Simulation summary

| Formula | Space group | Case | Functional | Remark | Result |
|---|---|---|---|---|---|
| aluminum-doped CdTe (F-43m) with a dopant concentration of 9.0×10²⁰ atoms/cm³ (6.25% of the cadmium replaced) | - | periodic array of neutral dopants, at the undoped r2SCAN+rVV10 lattice, no spin-orbit coupling | HSE06 on r²SCAN geometries | not checked against measurements | number of conduction-band electrons per donor 1; calculated undoped band-gap energy E$_{g0}$ 1.541 eV |
| fluorinated (-111) surface of monoclinic ZrO$_{2}$ with 18.0 F atoms per nm² | - | ligand transfer F* + BBr3 → Br* + BFBr2, which hands Br to a top Zr atom (originally bonded to 5 F and 3 O), 1.33 nm² cell | transition-state theory on HSE06-D3(BJ)//r²SCAN+rVV10 | r2SCAN+rVV10 missed its lab check on barriers; a higher saddle may lie on the way; the starting site has a lower form; the surface is metastable, as it has a lower form | log10 of the gas-surface reaction rate per open site in s⁻¹ at 1 Torr and 150 °C, gas phase as the initial state 1.9; log10 of the gas-surface reaction rate per open site in s⁻¹ at 1 Torr and 250 °C, gas phase as the initial state 1.7; log10 of the gas-surface reaction rate per open site in s⁻¹ at 1 Torr and 350 °C, gas phase as the initial state 1.6; log10 of the unimolecular rate constant in s⁻¹ at 150 °C, adsorbed state to transition state 6.6; log10 of the unimolecular rate constant in s⁻¹ at 250 °C, adsorbed state to transition state 7.6; log10 of the unimolecular rate constant in s⁻¹ at 350 °C, adsorbed state to transition state 8.4 |
| dehydrated amorphous SiO$_{2}$ with strained, exposed Si sites and 1.4 free OH/nm² | - | F atom (in C4F6; bonded to C; F-C 1.31 Å; one of 2 alike) of reacted hexafluorobutadiene (inserted into a surface Si-O bond), coverage 0.69 per nm² | HSE06 ΔSCF on r²SCAN+rVV10 geometries | not checked against measurements; one small patch, and a learned potential made the glass; the surface is metastable, as it has a lower form; other products may be lower | ΔBE F 1s vs. gaseous C$_{4}$F$_{6}$ reference (F bonded to C, r(F–C) 1.31 Å) -0.62 eV |
| AlSb (aluminum antimonide) | F-43m, No. 216 | Sb vacancy at the Al-core 30° Shockley partial, Burgers vector 1/6⟨112⟩, line along ⟨110⟩, glide plane (111), core structure: glide set, with its core atoms paired along the line, one defect per 17.5 Å of line | HSE06 on r²SCAN geometries | not checked against measurements; includes the potential of a charged line, which depends on the cell | (+1/-1) transition level above the bulk valence band maximum for the defect at the dislocation core 0.70 eV |